Calculated properties

According to r²SCAN, the (311) surface of ZrCuAu2 in Fm-3m has an electron work function of 4.05 eV.

At the r²SCAN level, KAu5 in P6/mmm shows a D_calc of 13.26 g/cm³, a cohesion energy of 3.24 eV per atom and a total DOS at the Fermi energy of 0.221 per eV per atom.

At the r²SCAN level, DyNiC2 in Amm2 shows an E_f of -0.45 eV per atom.

At the RPBE level, the (100) surface of Fe5AlSi4 in Cmmm shows a ΔE_CH3* (RPBE) of 0.70 eV.

At the PBE hop and exchange barriers with kinetic Monte Carlo level, Cu grown at 308 K and 0.001 ML/s on Cu(100) under a strain of +2% shows an atoms embedded in the seed layer by exchange of 0.0 %.

At the GGA-PBE level, gamma-CuTi-type ZrAg shows a D_calc of 8.15 g/cm³, an E_compound − E_competing phases of -39 meV/atom, a cohesion energy of 4.50 eV per atom and a total DOS at the Fermi energy of 0.59 per eV per atom.

According to VASP (PBEsol with hybrid band edges), diamond (C) containing 10^18.75 B atoms/cm³, synthesized in 10^−3 bar of hydrogen at 900 °C and subsequently heat-treated at 575 °C (remark: hydrogen from H2 or its compound with the anion, whichever gives it the lower chemical potential; in holes, at the solubility limit) has a log₁₀ of the upper limit on doping in cm⁻³ of 15.22.

At the r²SCAN+rVV10 level, a (011)-oriented Li2TlCl3 surface in Immm shows a surface energy γ of 0.27 J m-2.